compound; space group; functional; inverse range of the screening [Å⁻¹]
LiGe2N3; Cmc21, No. 36; a fit to the RPA's screening (on r²SCAN's bands); 1.39
monoclinic ScSr2SbO6; -; a fit to the RPA's screening (on r²SCAN's bands); 1.44
anti-Ruddlesden–Popper Bi2Ca4O; -; a fit to the RPA's screening (on r²SCAN's bands); 1.18
In4Sc2O9; P-3c1, No. 165; a fit to the RPA's screening (on r²SCAN's bands); 1.42
ordered ZnSe0.2S0.8; I-4, No. 82; a fit to the RPA's screening (on r²SCAN's bands); 1.27
Al2MgSiN4; Pmn21, No. 31; a fit to the RPA's screening (on r²SCAN's bands); 1.39
Ag3AsSe4; Pmn21; a fit to the RPA's screening (on r²SCAN's bands); 1.22
Al2ZnGeN4; Pmn21, No. 31; a fit to the RPA's screening (on r²SCAN's bands); 1.40
AlTlSiO4; P21/c, No. 14; a fit to the RPA's screening (on r²SCAN's bands); 1.30
α-Ga4GeO8; -; a fit to the RPA's screening (on r²SCAN's bands); 1.45
Zn2CdS3; Cc, No. 9; a fit to the RPA's screening (on r²SCAN's bands); 1.27
Cd3Se2S; Cc; a fit to the RPA's screening (on r²SCAN's bands); 1.19
Tl3BO3; P63/m, No. 176; a fit to the RPA's screening (on r²SCAN's bands); 1.18